Crystal & Symmetry & System & Method & Remark & Result \\
\hline
α-quartz germanium dioxide & - & Al$_{\mathrm{Ge}}$–Si$_{\mathrm{Ge}}$ complex, charge 0, spin 1/2, about C1 symmetry, nucleus: Al with 4 O at 1.70 to 1.87 Å, part of the defect, 1.87 Å from the atom with the most spin & DD-PBE0 on HSE06 geometries & HSE06, which gave the structure, may spread the hole too far; the isotropic part lacks core polarization & ²⁷Al isotropic hyperfine coupling constant -22.1 MHz; ²⁷Al anisotropic hyperfine constant b (A∥ = a + 2b) 1.12 MHz \\
P42/nmc tetragonal Hf$_{0.5}$Zr$_{0.5}$O$_{2}$ containing 9.38% aluminum and 9.38% vanadium on the metal sites & - & cell and ions relaxed to zero stress, single Hf$_{13}$Zr$_{13}$Al$_{3}$V$_{3}$O$_{64}$ SQS cell & r2SCAN+rVV10 & not checked against measurements; the tetragonal cell is distorted, and is tetragonal only on average & shortest axis of the pseudocubic unit cell 5.014 Å; intermediate-length cell edge in the pseudocubic setting 5.031 Å; max(a$_{pc}$, b$_{pc}$, c$_{pc}$) 5.250 Å \\
Si2N2O & Cmc21 & C on N's site next to P on Si's site, charge -1, spin 1/2, about C1 symmetry, nucleus: P with 1 C at 1.71 Å, 1 O at 1.74 Å and 2 N at 1.74 to 1.86 Å, part of the defect and with the most spin & DD-PBE0 on HSE06 geometries & this charge is never the stable one; the isotropic part lacks core polarization & isotropic hfcc a(³¹P) 3195 MHz; ³¹P anisotropic hyperfine coupling constant b (A∥ = a + 2b) 134 MHz \\
zinc on the aluminum site near the interface of a-Al$_{2}$O$_{3}$ on a-In$_{3}$GaZn$_{2}$O$_{8}$ & - & 4.8 Å deep in the a-Al$_{2}$O$_{3}$ layer measured from interface 2, bonded to 5 O & TASK & one site in one model; shallow levels aren't counted & stable charge q between the valence and conduction band edges of a-In$_{3}$GaZn$_{2}$O$_{8}$ -1 e \\
Zr(C$_{2}$H$_{4}$)Cl$_{3}$ at Al-terminated ZrAl$_{3}$(110) (D0₂₃ phase) & - & - & RPBE//rev-vdW-DF2 & the same calculation in rev-vdW-DF2 missed its lab check & reaction energy to form it from solid zirconium and gaseous CH$_{4}$, HCl and H$_{2}$ -3.21 eV \\
an isolated pair of neutral Lu and Hg atoms & - & lowest electronic state found & scalar-relativistic r2SCAN & - & energy separation of the two lowest-lying electronic configurations found at an internuclear distance of 1 Å 0.05 eV; energy separation of the two lowest-lying electronic configurations found at an internuclear distance of 1.1 Å 0.33 eV; energy separation of the two lowest-lying electronic configurations found at an internuclear distance of 1.2 Å 0.52 eV; energy separation of the two lowest-lying electronic configurations found at an internuclear distance of 1.3 Å 0.74 eV; energy separation of the two lowest-lying electronic configurations found at an internuclear distance of 1.4 Å 0.93 eV; energy separation of the two lowest-lying electronic configurations found at an internuclear distance of 1.5 Å 0.53 eV \\
Mo(PF3)6 adsorbed on Mo(110) & - & - & detailed balance with unit sticking on optB88-vdW//rev-vdW-DF2 & the same calculation in rev-vdW-DF2 missed its lab check on binding energies & log10(k$_{d}$/s⁻¹) for desorption at 200 °C 11.5; log10(k$_{d}$/s⁻¹) for desorption at 300 °C 12.5; log10(k$_{d}$/s⁻¹) for desorption at 400 °C 13.2 \\
Rh & Fm-3m & Ti-H pair (Ti on Rh's site and interstitial H), 108-site supercell, 4.27 Å apart, sharing 1 host neighbour, H beside 6 Rh & r2SCAN & not checked against measurements & pair binding energy (positive when binding is favorable) 0.019 eV \\